Task: estimate the r2SCAN result for a Si-on-Hf antisite neighboring an Al atom occupying a Si lattice site in hafnon (HfSiO4) (defect charge of -1).
Answer: net Bader charge of one silicon atom located 3.1 Å from the centre of the defect 3.19 e, net Bader charge of one oxygen atom located 3.6 Å from the centre of the defect -1.55 e, net Bader charge of one oxygen atom located 3.8 Å from the centre of the defect -1.47 e, net Bader charge of one silicon atom located 3.9 Å from the centre of the defect 3.18 e and net Bader charge of one hafnium atom located 4.3 Å from the centre of the defect 2.73 e

Task: estimate the r²SCAN on r²SCAN+rVV10 geometries result for a Si atom (in Cl3Si; bonded to 3 Cl, and to O of the surface) of the adsorbed product of the step Si2Cl6 → SiCl3* + SiCl3* (SiCl3 = trichlorosilyl) on Ru(0001)-(2×2) with 0.25 ML of O in hcp sites (0.99 nm⁻² coverage) (remark: the product may have lower forms).
Answer: Q_Bader of Si (ground state) 2.96 e, Bader charge of Si with the core hole (hole charge included) 2.42 e and screening electrons gained by the adsorbate with the core hole (Bader count, which overstates charge transfer) 0.83

Q: What does r2SCAN give for an As atom occupying a Si lattice site neighboring an Al atom occupying a Si lattice site in 4H-SiC (P63mc) (4H, q = 0, Si site with 4 C at 1.89–1.90 Å and Si site with 4 C at 1.88–1.89 Å)?
A: The net Bader charge of one silicon atom located 3.9 Å from the centre of the defect is 2.75 e, the Si Bader charge averaged over 2 atoms located 4.1 Å from the center of the defect is 2.73 e, the Si Bader charge averaged over 2 atoms located 4.4 Å from the center of the defect is 2.75 e and the net Bader charge of one carbon atom located 4.5 Å from the centre of the defect is -2.73 e.

Task: estimate the r²SCAN on r²SCAN+rVV10 geometries result for a surface Si atom (bonded to Si and Ge, and to 2 O of the adsorbate; 0.8 Å below the adsorbate-free surface's top heavy atom) beside reacted RuO4 (split into ORu (on Ge and Si), 2 × O (on Ge and Si) and O (on Si)) on clean p(2×2)-reconstructed Si0.5Ge0.5(100) surface with asymmetric dimers (0.82 nm⁻² coverage) (remark: one random arrangement of the alloy; other products may be lower).
Answer: Q_Bader of Si (ground state) 1.69 e and Bader charge of Si with the core hole (hole charge included) 1.10 e

Task: estimate the r2SCAN result for a N atom occupying an O lattice site neighboring a F atom occupying an O lattice site in zircon-type ZrSiO4 (defect charge of 0).
Answer: net Bader charge of one silicon atom located 4.7 Å from the centre of the defect 3.18 e, net Bader charge of one oxygen atom located 5.1 Å from the centre of the defect -1.48 e, net Bader charge of one oxygen atom located 5.4 Å from the centre of the defect -1.47 e and net Bader charge of one oxygen atom located 5.5 Å from the centre of the defect -1.49 e

Q: What does r²SCAN on r²SCAN+rVV10 geometries give for a Si atom (in C3H9Si; bonded to 3 C, and to O of the surface) of reacted SiMe3Cl (split into C3H9Si (on O) and Cl (on La)) on hydroxylated hexagonal La2O3(0001), with 10.0 OH per nm² (coverage 0.83 per nm²) (remark: one of several forms of this termination; the surface is metastable, as it has a lower form; other products may be lower)?
A: The Q_Bader of Si (ground state) is 2.91 e.